{"formula": "CsAuO", "sg": "Cmcm", "xc": "PBEsol", "average high-frequency dielectric constant": 3.890}
{"formula": "10H-zinc(II) sulfide", "sg": "No. 186", "case": "biaxially strained by -2.4% in the (0001) plane, cell otherwise fixed", "xc": "HSEsol", "theoretical min. direct gap [eV]": 3.410, "experimental value": "unstrained ZnS (zincblende, F-43m): band gap 3.54 eV (300 K, direct)"}